First-principles data

- P21/c ZrO2 co-doped with 6.25% La on the cation sublattice and 3.12% Cl on the anion sublattice, relaxed lattice parameters and positions (zero stress), one Zr30La2O62Cl2 SQS, no configurational averaging: HSE06 on r2SCAN+rVV10 geometries (remark: not checked against measurements) top of the occupied states relative to that of the polar Pca2_1 phase, anion-aligned -0.01 eV, conduction band edge relative to that of the polar Pca21 phase, with levels aligned at the anions -0.14 eV
- Ba/Ta co-doped orthorhombic Pbcn HfO2 with 3.12% Ba and 6.25% Ta on the cation sites, relaxed lattice parameters and positions (zero stress), one Hf29Ta2BaO64 SQS, no configurational averaging: HSE06 on r2SCAN+rVV10 geometries (remark: not checked against measurements) top of the occupied states relative to that of the polar Pca2_1 phase, anion-aligned -0.40 eV, conduction band edge relative to that of the polar Pca21 phase, with levels aligned at the anions 0.22 eV
- HfO2 with the monoclinic P21/c structure and dual cation substitution by Ca (3.12%) and Mo (3.12%), relaxed lattice parameters and positions (zero stress), one Hf30CaMoO64 SQS, no configurational averaging: HSE06 on r2SCAN+rVV10 geometries (remark: not checked against measurements) top of the occupied states relative to that of the polar Pca2_1 phase, anion-aligned 0.01 eV, conduction band edge relative to that of the polar Pca21 phase, with levels aligned at the anions -0.13 eV
- Sr:HfO2, monoclinic P21/c, with Sr on 3.12% of cation sites, compensating V_O on 1.56% and uncompensated V_O on 3.12% of O sites, relaxed lattice parameters and positions (zero stress), one Hf31SrO61 SQS, no configurational averaging: HSE06 on r2SCAN+rVV10 geometries (remark: not checked against measurements) top of the occupied states relative to that of the polar Pca2_1 phase, anion-aligned 0.68 eV, conduction band edge relative to that of the polar Pca21 phase, with levels aligned at the anions -0.02 eV
- antipolar o-Hf0.5Zr0.5O2 (Pbca) with 12.5% of cation sites occupied by Y and 6.25% by Mo, relaxed lattice parameters and positions (zero stress), one Hf13Zr13Y4Mo2O64 SQS, no configurational averaging: HSE06 on r2SCAN+rVV10 geometries (remark: not checked against measurements) top of the occupied states relative to that of the polar Pca2_1 phase, anion-aligned -0.07 eV, conduction band edge relative to that of the polar Pca21 phase, with levels aligned at the anions -0.08 eV
- S-doped monoclinic HfO2 (P21/c) with S on 6.25% of anion sites, Hf32O60S4 periodic cell, no epitaxial constraint, relaxed lattice: HSE06 on r2SCAN+rVV10 geometries (remark: not checked against measurements) top of the occupied states relative to that of the polar Pca2_1 phase, anion-aligned 0.16 eV, conduction band edge relative to that of the polar Pca21 phase, with levels aligned at the anions -0.07 eV
- (Sr, Mo)-codoped t-ZrO2 (P42/nmc) with dopants on 3.12% and 3.12% of cation sites, respectively, relaxed lattice parameters and positions (zero stress), one Zr30SrMoO64 SQS, no configurational averaging: HSE06 on r2SCAN+rVV10 geometries (remark: not checked against measurements) top of the occupied states relative to that of the polar Pca2_1 phase, anion-aligned -0.16 eV, conduction band edge relative to that of the polar Pca21 phase, with levels aligned at the anions 0.44 eV
- non-polar orthorhombic (Pbcn) Hf0.5Zr0.5O2 with Y on 3.12% of the cation sites and H on 1.56% of the anion sites, stress-free, one quasi-random Zr16Hf15YO63H cell: HSE06 on r2SCAN+rVV10 geometries (remark: not checked against measurements) top of the occupied states relative to that of the polar Pca2_1 phase, anion-aligned -0.29 eV, conduction band edge relative to that of the polar Pca21 phase, with levels aligned at the anions 0.12 eV
- (Ba, W)-codoped t-HfO2 (P42/nmc) with dopants on 6.25% and 6.25% of cation sites, respectively, relaxed lattice parameters and positions (zero stress), one Hf28Ba2W2O64 SQS, no configurational averaging: HSE06 on r2SCAN+rVV10 geometries (remark: not checked against measurements; the tetragonal cell is distorted, and is tetragonal only on average) top of the occupied states relative to that of the polar Pca2_1 phase, anion-aligned -0.19 eV, conduction band edge relative to that of the polar Pca21 phase, with levels aligned at the anions 0.33 eV
- (Mg, Nb)-codoped t-ZrO2 (P42/nmc) with dopants on 3.12% and 6.25% of cation sites, respectively, relaxed lattice parameters and positions (zero stress), one Zr29Nb2MgO64 SQS, no configurational averaging: HSE06 on r2SCAN+rVV10 geometries (remark: not checked against measurements) top of the occupied states relative to that of the polar Pca2_1 phase, anion-aligned -0.19 eV, conduction band edge relative to that of the polar Pca21 phase, with levels aligned at the anions 0.14 eV
- antipolar orthorhombic (Pbca) ZrO2 with Ba on 3.12% of the cation sites and Ta on 6.25% of the cation sites, stress-free, one quasi-random Zr29Ta2BaO64 cell: HSE06 on r2SCAN+rVV10 geometries (remark: not checked against measurements) top of the occupied states relative to that of the polar Pca2_1 phase, anion-aligned 0.08 eV, conduction band edge relative to that of the polar Pca21 phase, with levels aligned at the anions -0.11 eV
- non-polar orthorhombic (Pbcn) HfO2 with Ca on 6.25% of the cation sites and W on 6.25% of the cation sites, stress-free, one quasi-random Hf28Ca2W2O64 cell: HSE06 on r2SCAN+rVV10 geometries (remark: not checked against measurements) top of the occupied states relative to that of the polar Pca2_1 phase, anion-aligned -0.26 eV, conduction band edge relative to that of the polar Pca21 phase, with levels aligned at the anions 0.14 eV